Simulation summary

* alpha-tetrathiafulvalene (C<sub>6</sub>H<sub>4</sub>S<sub>4</sub>) (space group #14), under biaxial strain of +1.5% in the (001) plane, other dimensions fixed: r2SCAN+D3(BJ) hole mass (harmonic mean over directions) 2.277 m_e